binary-encounter-Bethe (BEB) theory on Hartree-Fock orbitals with an ωB97M-V threshold gives gaseous Ru(acac)(CO) (name: (acetylacetonato)(carbonyl)ruthenium) (remark: not checked against measurements; Hartree-Fock's electronic state may differ from DFT's) a Maxwellian EII rate coefficient at kT_e = 2 eV of 6.7e-16 m³/s, a Maxwellian EII rate coefficient at kT_e = 3 eV of 4.6e-15 m³/s, a Maxwellian EII rate coefficient at kT_e = 5 eV of 2.7e-14 m³/s and a Maxwellian EII rate coefficient at kT_e = 10 eV of 1.4e-13 m³/s.

binary-encounter-Bethe (BEB) theory on Hartree-Fock orbitals with an ωB97M-V threshold gives gaseous TiOI (name: iodooxotitanium) (remark: not checked against measurements; its ionization threshold is unsure; Hartree-Fock's electronic state may differ from DFT's) a Maxwellian EII rate coefficient at kT_e = 2 eV of 5.6e-16 m³/s, a Maxwellian EII rate coefficient at kT_e = 3 eV of 3.9e-15 m³/s, a Maxwellian EII rate coefficient at kT_e = 5 eV of 2.1e-14 m³/s and a Maxwellian EII rate coefficient at kT_e = 10 eV of 9e-14 m³/s.

binary-encounter-Bethe (BEB) theory on Hartree-Fock orbitals with an ωB97M-V threshold gives gaseous ZrF4(PMe3) (name: tetrafluoro(trimethylphosphine)zirconium) (remark: not checked against measurements; Hartree-Fock's electronic state may differ from DFT's) a Maxwellian EII rate coefficient at kT_e = 2 eV of 1.9e-16 m³/s, a Maxwellian EII rate coefficient at kT_e = 3 eV of 1.7e-15 m³/s, a Maxwellian EII rate coefficient at kT_e = 5 eV of 1.4e-14 m³/s and a Maxwellian EII rate coefficient at kT_e = 10 eV of 9.2e-14 m³/s.

binary-encounter-Bethe (BEB) theory on Hartree-Fock orbitals with an ωB97M-V threshold gives gaseous InMe(vinyl) (name: methyl(vinyl)indium) (remark: not checked against measurements) a Maxwellian EII rate coefficient at kT_e = 2 eV of 8.8e-16 m³/s, a Maxwellian EII rate coefficient at kT_e = 3 eV of 4.7e-15 m³/s, a Maxwellian EII rate coefficient at kT_e = 5 eV of 2.3e-14 m³/s and a Maxwellian EII rate coefficient at kT_e = 10 eV of 9.8e-14 m³/s.

binary-encounter-Bethe (BEB) theory on Hartree-Fock orbitals with an ωB97M-V threshold gives gaseous SnCl2(PMe3) (name: dichloro(trimethylphosphine)tin) (remark: not checked against measurements) a Maxwellian EII rate coefficient at kT_e = 2 eV of 8.2e-16 m³/s, a Maxwellian EII rate coefficient at kT_e = 3 eV of 5.8e-15 m³/s, a Maxwellian EII rate coefficient at kT_e = 5 eV of 3.4e-14 m³/s and a Maxwellian EII rate coefficient at kT_e = 10 eV of 1.7e-13 m³/s.

binary-encounter-Bethe (BEB) theory on Hartree-Fock orbitals with an ωB97M-V threshold gives gaseous PH2(OSiMe3) (name: (trimethylsiloxy)phosphine) (remark: not checked against measurements) a Maxwellian EII rate coefficient at kT_e = 2 eV of 3.4e-16 m³/s, a Maxwellian EII rate coefficient at kT_e = 3 eV of 2.9e-15 m³/s, a Maxwellian EII rate coefficient at kT_e = 5 eV of 2e-14 m³/s and a Maxwellian EII rate coefficient at kT_e = 10 eV of 1.1e-13 m³/s.

binary-encounter-Bethe (BEB) theory on Hartree-Fock orbitals with an ωB97M-V threshold predicts that gaseous SnF4(CO) (name: carbonyltetrafluorotin) (remark: not checked against measurements; its ionization threshold is unsure) has a Maxwellian EII rate coefficient at kT_e = 2 eV of 1.1e-17 m³/s, a Maxwellian EII rate coefficient at kT_e = 3 eV of 2.4e-16 m³/s, a Maxwellian EII rate coefficient at kT_e = 5 eV of 3.4e-15 m³/s and a Maxwellian EII rate coefficient at kT_e = 10 eV of 3.2e-14 m³/s.

binary-encounter-Bethe (BEB) theory on Hartree-Fock orbitals with an ωB97M-V threshold gives gaseous ZrCl3Br (name: bromotrichlorozirconium) (remark: not checked against measurements; Hartree-Fock's electronic state may differ from DFT's) a Maxwellian EII rate coefficient at kT_e = 2 eV of 2.5e-16 m³/s, a Maxwellian EII rate coefficient at kT_e = 3 eV of 2.6e-15 m³/s, a Maxwellian EII rate coefficient at kT_e = 5 eV of 2e-14 m³/s and a Maxwellian EII rate coefficient at kT_e = 10 eV of 1.1e-13 m³/s.

binary-encounter-Bethe (BEB) theory on Hartree-Fock orbitals with an ωB97M-V threshold predicts that gaseous WOF4(NHMe2) (name: (dimethylamine)tetrafluorooxotungsten) (remark: not checked against measurements; Hartree-Fock's electronic state may differ from DFT's) has a Maxwellian EII rate coefficient at kT_e = 2 eV of 7.1e-17 m³/s, a Maxwellian EII rate coefficient at kT_e = 3 eV of 8.9e-16 m³/s, a Maxwellian EII rate coefficient at kT_e = 5 eV of 8.9e-15 m³/s and a Maxwellian EII rate coefficient at kT_e = 10 eV of 6.7e-14 m³/s.

binary-encounter-Bethe (BEB) theory on Hartree-Fock orbitals with an ωB97M-V threshold predicts that gaseous RuH4 (name: ruthenium tetrahydride) (remark: not checked against measurements; Hartree-Fock's electronic state may differ from DFT's) has a Maxwellian EII rate coefficient at kT_e = 2 eV of 4.3e-16 m³/s, a Maxwellian EII rate coefficient at kT_e = 3 eV of 2.9e-15 m³/s, a Maxwellian EII rate coefficient at kT_e = 5 eV of 1.6e-14 m³/s and a Maxwellian EII rate coefficient at kT_e = 10 eV of 7.1e-14 m³/s.

binary-encounter-Bethe (BEB) theory on Hartree-Fock orbitals with an ωB97M-V threshold gives gaseous In(OAc) (name: (acetato)indium) (remark: not checked against measurements) a Maxwellian EII rate coefficient at kT_e = 2 eV of 3.1e-16 m³/s, a Maxwellian EII rate coefficient at kT_e = 3 eV of 2.2e-15 m³/s, a Maxwellian EII rate coefficient at kT_e = 5 eV of 1.3e-14 m³/s and a Maxwellian EII rate coefficient at kT_e = 10 eV of 6.8e-14 m³/s.